DFT results

cubic Ge₆Ru₇Zr₄ (#229) by r2SCAN => a-axis lattice constant 8.137 Å
Zr3Rh2PdAlIn2 (Amm2) by r2SCAN => incompressibility 139 GPa
Be2SSe (P-4m2), As substituting for S, 1 in 16 by HSE12 => theoretical largest energy gap near the Fermi level 2.046 eV, theoretical energy separation between the highest filled and lowest empty states 1.215 eV, net μ_spin per cell 1 Bohr magnetons, largest atomic spin magnetic moment 0.298 Bohr magnetons
orthorhombic AISe, (100) surface, 7.3 Å thick by optB88-vdW => electron affinity χ 4.70 eV
tetragonal GaPtZr₄ (#97), hafnium-for-zirconium substitution, sublattice concentration 1/16 by HSE06 (remark: doubtful: the cells may differ in a second way, such as a distortion that only some of them made, so their differences needn't come from the stated change) => substitution energy 0.04 eV
tetragonal AlGaHgTe₄ (#82), germanium-for-aluminum substitution, sublattice concentration 1/5 by HSE06 => theoretical largest energy gap near the Fermi level 0.771 eV, net μ_spin per cell 1 Bohr magnetons, largest atomic spin magnetic moment 0.128 Bohr magnetons
triclinic Mg₄Se₅Te₃Zn₄ (#1) by HSE06 => formation enthalpy -1.00 eV per atom
Ir4BiSb3Se4 (R3) by PBEsol => mean atomic volume 20.0 A^3/atom